Simulation summary

RbCoP in #129 was studied in r2SCAN+rVV10, where its crystal density equals 3.70 g/cc, its energy relative to the most stable decomposition products equals 10 meV/atom, its E_coh per atom equals 3.59 eV/atom and its DOS(EF) equals 0.48 per eV per atom.
Within DFT (r2SCAN), Ca2Y3Ge3 in #193 is found to have an rms group velocity of electrons at the Fermi energy of 3.12 10⁵ m/s.
NiSc6Cl10 in #2 was studied in hybrid DFT (HSE06), where its calculated band gap equals 1.04 eV.
Within r2SCAN+rVV10, WOSCl in C2/m is found to have a net spin moment of 0.00 μB/atom.
Within r2SCAN+D4, from the Fermi surface, ordered Zr0.5Ti0.5Te2 in #10 is found to have a mean free-carrier plasma frequency ωpl of 1.97 eV.
BaCo2Ga6Al3 in #191 was studied in DFT (r2SCAN), where its net spin moment equals 0.00 μB/atom.
zirconium oxyphosphate in #64 was studied in DFT (r2SCAN), where its net spin moment equals 0.00 μB/atom.
Within DFT (r2SCAN), VBeAl2 in #139 is found to have a crystal density of 3.58 g/cc, an E_coh per atom of 4.06 eV/atom and a DOS(EF) of 0.38 per eV per atom.